First-principles data

Calculations on NiC4O4·4H2O (space group C2/c) with r²SCAN+U+rVV10 and HSE06 yield a static dielectric constant of 5.3.

Calculations on PbC4NH5S2 (space group P-1) with r2SCAN meta-GGA yield a static dielectric constant of 9.1.

Calculations on Ag2SiF8 (space group C2/m) with r²SCAN and HSE06 yield a static dielectric constant of 6.5.

With r2SCAN meta-GGA, we obtain for Zr2O(AsO4)2 (space group C2/m) a static dielectric constant of 10.7.

Calculations on InNiAgF6 (space group P-31c) with r²SCAN+U and HSE06 yield a static dielectric constant of 5.8.

Calculations on Cu2AsO4Cl (space group P21/m) with r²SCAN and HSE06 yield a static dielectric constant of 7.7.

Calculations on Nb2BaXe5F22 (space group Fmmm) with r2SCAN meta-GGA yield a static dielectric constant of 6.4.

With r2SCAN meta-GGA, we obtain for CuAu-ordered GaAlN2 (space group P-4m2) a static dielectric constant of 8.9.

Calculations on C11H10Cl2N4OZn (space group Fdd2) with r²SCAN and r²SCAN+rVV10 yield a static dielectric constant of 3.9.

With r2SCAN meta-GGA, we obtain for Zr4Sr4O11 (space group P1) a static dielectric constant of 47.2.

With r²SCAN and r²SCAN+rVV10, we obtain for Al5Sb3Te3 (space group Pmm2) a static dielectric constant of 10.4.

With r2SCAN meta-GGA, we obtain for SrCa(CO3)2 (space group Pmc21) a static dielectric constant of 7.9.

With r2SCAN meta-GGA, we obtain for Ca2LaVN4 (space group Pmn21) a static dielectric constant of 15.7.

Calculations on Sm3WO6(BO3) (space group P63) with r2SCAN meta-GGA yield a static dielectric constant of 14.6.

Calculations on CsZnBP2O8 (space group P-1) with r2SCAN meta-GGA yield a static dielectric constant of 6.2.

With r²SCAN+U+rVV10 and HSE06, we obtain for FeNaK3Cl6 (space group C2/c) a static dielectric constant of 5.6.